Calculated properties

When an In atom (bonded to 5 O at 2.04 to 2.21 Å) in low-density amorphous structure of InGaZnO4 at 5.53 grams per cubic centimetre (quenched, defect-free, sample ID 7) is calculated with r²SCAN with semicore states (remark: such values missed their lab check, which had only other elements; a learned potential made the glass), the ¹¹⁵In quadrupole coupling C_Q (eQV_zz/h) is 290 MHz.